With r2SCAN+rVV10, we obtain for Zr₄GeTe₄ (C2/m) a volume of 26.0 Å³/atom.